Calculated properties

When a neutral Cl vacancy in Li2TeCl6 (P-31m) (27-atom cell) is calculated with HSE06+D3(BJ) (remark: doubtful), the calculated largest gap near E_F is 1.627 eV. When tetragonal Mg₆ZnO₇ (No. 139) is calculated with DFT-PBEsol, the calculated largest gap near E_F is 2.799 eV and the calculated occupied-unoccupied gap is 2.799 eV. When orthorhombic MgScCrS₄ (No. 74) is calculated with optB88-vdW, the calculated largest gap near E_F is 0.808 eV and the calculated occupied-unoccupied gap is 0.808 eV. When At-site Br (Br_At) in monoclinic BiSAt (No. 11) (1-in-8 replacement) is calculated with HSE06+D3(BJ), the calculated largest gap near E_F is 1.920 eV and the calculated occupied-unoccupied gap is 1.920 eV.